Computed values

Crystal	Symmetry	System	Theory	Remark	Result
InAlSe₃	-	As(Se) center (next to 3 Al) in a sheet, As doping level: 8.33%	v2-sregTM	doubtful	work function 6.42 eV
Y₂Zn₂Al	P4/mbm	-	PET-OMat-S (machine-learned potential)	-	shear modulus (Hill average) 29.43 GPa; Young's modulus (Hill average) 76.69 GPa; elastic constant C11 110.4 GPa; elastic constant C12 28.02 GPa; elastic constant C13 57.86 GPa; elastic constant C33 75.24 GPa
ScPt₂Zn	I4̄m2	(100) facet, 3.8 Å slab	PBEsol	-	work function 3.59 eV
La₄PdAg₃	P4/mmm	-	HSE06	-	density of states within about 0.4 eV of the Fermi level 0.742 states/eV per atom
Ti2PtAgAl2	P-6m2	(11-20) surface, 4.4 Å film	HSE03	doubtful: it includes the strain energy of another functional's geometry	surface energy 1.64 J/m2
BaZnBiSb	I4/mmm	(100) surface, 9.1 Å film	HSE06	-	theoretical band gap 0.00 eV
B2 RhAl	Pm-3m	Li substituting for Rh, 1 in 32	PBEsol	doubtful	substitution energy 1.60 eV
Li₄SrBi₂	R3̄m	(101̄0) facet, 6.9 Å slab	rev-vdW-DF2	-	electron affinity 3.26 eV
AuAsTe	C2/m	(100) facet, 5.9 Å slab	LDA	doubtful	density of states within about 0.2 eV of the Fermi level 0.420 states/eV per atom
Hf₅Se₄	I4/m	-	HSE12	-	density of states within about 0.2 eV of the Fermi level 0.281 states/eV per atom
Ni₃Cu₅	Cmmm	-	HSE06	-	volume 11.3 Å³/atom
Ni₄Cu₃Zn	I4/mmm	Ga(Zn) center, substituted fraction x = 1/4	PBEsol	-	density of states within about 0.4 eV of the Fermi level 1.115 states/eV per atom